Computed values

At the DD-PBE0 level, monoclinic Na2YBiO4 (P2/m) shows a calculated smallest direct gap of 3.920 eV.
According to HSEsol, rhombohedral bismuth sodium titanate (NaBiTi2O6) (R3) has a calculated smallest direct gap of 3.993 eV. In the lab, Na0.5Bi0.5TiO3 (alloy, R3c) shows an optical gap of 3.03 eV (ceramic, direct-gap Tauc plot, UV-visible Tauc plot).
According to DFT-LDA, Ba3RhC3N3 (P63/m) has a calculated smallest direct gap of 1.220 eV.
At the rSCAN level, triclinic PdSe2Br6 (P-1) shows a calculated smallest direct gap of 1.460 eV.
At the HSE06 hybrid DFT level, rhombohedral Sn4SSe2Te (R3m) shows a calculated smallest direct gap of 0.338 eV and a hole mass (harmonic mean over directions) of 0.186 m_e.
At the PBE0 level, tetragonal AgCu2PS4 (I-42m) shows a calculated smallest direct gap of 3.413 eV.
According to DD-RSH-CAM, rhombohedral potassium niobium oxide (R3m) (-4.5% isotropic strain within the (11-20) plane) has a calculated smallest direct gap of 5.623 eV.
According to HISS+SOC, monoclinic CuAuBi2Te6 (Cm) (+2.4% strain applied along the [001] axis) (remark: doubtful: the gap is so narrow that the bands may be crossed or inverted) has a calculated smallest direct gap of 0.142 eV.